Simulation summary

| Compound | Space group | Case | Method | Remark | Result |
|---|---|---|---|---|---|
| ZrGaInAl | Pmmm | - | PET-MAD-S 1.6 (machine-learned potential) | doubtful: it relaxed to a cell whose proportions differ from the given one's by over 8% | ΔHf -0.40 eV/atom |
| InSbSeTe₂ | C2/m | - | rVV10 | without LO-TO splitting | highest Γ-point phonon frequency 166 1/cm |
| InGa₄As₂Sb₃ | R3m | +0.75% axial strain in the [0001] direction | hybrid DFT (HSE06) | - | V/N 27.8 Å³/atom |
| AgCu₂I₄ | P4̄2m | - | PET-MAD-S 1.6 (machine-learned potential) | - | K0 22 GPa |
| Ti₂HfN₃ | Immm | fixed Ti₂NbN₃ cell | MS-B86bl | - | DOS within ~0.2 eV of EF 0.387 states/eV per atom |
| Ta₂WRu | F4̄3m | - | DFT (r2SCAN) | - | V/N 16.2 Å³/atom |
| RbNaZnS₂ | C2/c | - | r2SCAN+D4+SOC | - | ΔHf -1.24 eV/atom |
| TiPt₂S₂Se₄ | P3m1 | - | r2SCAN+D3(BJ) | - | crystal density 7.186 g/cm3; mean nearest-neighbour distance 2.472 Å; unit-cell parameter a 3.614 Å; cell length c 16.71 Å; Ti-site bond length averaged over the 6 nearest neighbours 2.515 Å |
| Na₃VH₆ | R3̄ | - | DFT-PBEsol | - | total magnetic moment per atom 0.20 μB/atom |
| kotulskite (palladium monotelluride) | - | ε_biax = -1.2% in the (101̄0) plane | DFT-PBEsol | without LO-TO splitting | highest Γ-point phonon frequency 199 1/cm |
| K4Ca4Bi3As | I4mm | - | DFT (r2SCAN) | - | crystal density 3.609 g/cm3; mean nearest-neighbour distance 3.218 Å; unit-cell parameter a 7.533 Å; cell length c 16.52 Å; average distance from As to its 5 nearest neighbors 3.092 Å; average distance from Bi to its 5 nearest neighbors 3.273 Å |
| HfPt₃ | Pm3̄m | fixed TiPt₃ cell | WC+SOC | - | DOS within ~0.2 eV of EF 0.071 states/eV per atom |
| HfNb₂S₆ | P3̄1m | - | HSE06+D3(BJ) | - | V/N 18.7 Å³/atom |
| In₄Se₃S | R3m | external pressure of 1.5 GPa | PET-MAD-S 1.6+D3(BJ) (machine-learned potential) | - | frequency of the lowest Γ-point optical mode (negative values denote imaginary frequencies) 24.20 1/cm |
| WO2 | Fm-3m | - | DFT-PBEsol | - | DOS within ~0.2 eV of EF 1.419 states/eV per atom; mean Fermi velocity ⟨vF⟩ 2.094 10⁵ m/s |
| EuIrGe2 | R-3m | - | hybrid DFT (HSE06) | doubtful: differences from other cells or methods may come from unequal k-meshes, smearings or other settings | Hill shear modulus 34.94 GPa; aggregate Young's modulus Y (VRH) 92.46 GPa; C11 190.2 GPa; C12 103.2 GPa; C13 49.26 GPa; C33 88.88 GPa |